r²SCAN run on orthorhombic GeLaPt2 [Pnma] finished: interband ε2 (0.5 eV) = 38, interband ε2 (0.75 eV) = 28, interband ε2 (1 eV) = 28, interband ε2 (1.25 eV) = 29, interband ε2 (1.5 eV) = 24, interband ε2 (2 eV) = 25
r²SCAN run on orthorhombic Hf4N2Rh [Cmcm] finished: interband ε2 (3 eV) = 10, interband ε2 (5 eV) = 7.5
r²SCAN run on orthorhombic AuCu2La [Cmcm] finished: interband ε2 (3 eV) = 11, interband ε2 (5 eV) = 6.3
r²SCAN run on TmMg2 [P63/mmc] finished: interband ε2 (0.5 eV) = 126, interband ε2 (0.75 eV) = 61, interband ε2 (1 eV) = 33, interband ε2 (1.25 eV) = 16, interband ε2 (1.5 eV) = 9.2, interband ε2 (2 eV) = 8.7
r²SCAN+rVV10 run on SrAu2As4 [Fddd] finished: interband ε2 (0.5 eV) = 0.00, interband ε2 (0.75 eV) = 0.99, interband ε2 (1 eV) = 2.0, interband ε2 (1.25 eV) = 2.6, interband ε2 (1.5 eV) = 3.9, interband ε2 (2 eV) = 9.9
r²SCAN run on tetragonal CuRh2Sc [P4/mmm] finished: interband ε2 (0.5 eV) = 44, interband ε2 (0.75 eV) = 40, interband ε2 (1 eV) = 39, interband ε2 (1.25 eV) = 30, interband ε2 (1.5 eV) = 18, interband ε2 (2 eV) = 21
r²SCAN run on MnCo3Ga4 [P4/mmm] finished: interband ε2 (0.5 eV) = 30, interband ε2 (0.75 eV) = 27, interband ε2 (1 eV) = 25, interband ε2 (1.25 eV) = 23, interband ε2 (1.5 eV) = 21, interband ε2 (2 eV) = 18
r²SCAN run on trigonal CHf3N2 [P-3m1] finished: interband ε2 (0.5 eV) = 14, interband ε2 (0.75 eV) = 4.4, interband ε2 (1 eV) = 2.2, interband ε2 (1.25 eV) = 1.3, interband ε2 (1.5 eV) = 0.94, interband ε2 (2 eV) = 1.0
r²SCAN+rVV10 run on tetragonal La4Sb2Te [I-42d] finished: interband ε2 (0.5 eV) = 54, interband ε2 (0.75 eV) = 51, interband ε2 (1 eV) = 28, interband ε2 (1.25 eV) = 17, interband ε2 (1.5 eV) = 11, interband ε2 (2 eV) = 4.3
r²SCAN run on tetragonal Au7Ca2In [P-4m2] finished: interband ε2 (0.5 eV) = 125, interband ε2 (0.75 eV) = 54, interband ε2 (1 eV) = 30, interband ε2 (1.25 eV) = 22, interband ε2 (1.5 eV) = 15, interband ε2 (2 eV) = 9.5
r²SCAN run on Zn6Ga8Al [P-31m] finished: interband ε2 (0.5 eV) = 131, interband ε2 (0.75 eV) = 70, interband ε2 (1 eV) = 62, interband ε2 (1.25 eV) = 43, interband ε2 (1.5 eV) = 33, interband ε2 (2 eV) = 25
r²SCAN run on LaCuAl5 [P4/mmm] finished: interband ε2 (0.5 eV) = 59, interband ε2 (0.75 eV) = 44, interband ε2 (1 eV) = 36, interband ε2 (1.25 eV) = 29, interband ε2 (1.5 eV) = 26, interband ε2 (2 eV) = 31
r²SCAN run on tetragonal Ca2InPt3Si4 [P-4m2] finished: interband ε2 (3 eV) = 11, interband ε2 (5 eV) = 7.7
r²SCAN run on cubic MnRhRuTi [F-43m] finished: interband ε2 (0.5 eV) = 59, interband ε2 (0.75 eV) = 22, interband ε2 (1 eV) = 35, interband ε2 (1.25 eV) = 39, interband ε2 (1.5 eV) = 32, interband ε2 (2 eV) = 31
r²SCAN run on TbGa3 [P63/mmc] finished: interband ε2 (0.5 eV) = 59, interband ε2 (0.75 eV) = 31, interband ε2 (1 eV) = 33, interband ε2 (1.25 eV) = 42, interband ε2 (1.5 eV) = 41, interband ε2 (2 eV) = 39
r²SCAN run on tetragonal AlCuZr2 [P4/mmm] finished: interband ε2 (3 eV) = 14, interband ε2 (5 eV) = 8.9